First-principles data

intermetallic ScCu₃Ga₂ (#194), (10-10) face, film 7.2 angstroms in thickness by HSE -> computed band gap 0.0 eV
PtAu (Cmmm), (100) surface, 5.6 Å film by r2SCAN+SOC -> computed band gap 0.0 eV; vs measured: bulk Au0.5Pt0.5 (alloy): band gap = 0 eV (metallic, no gap)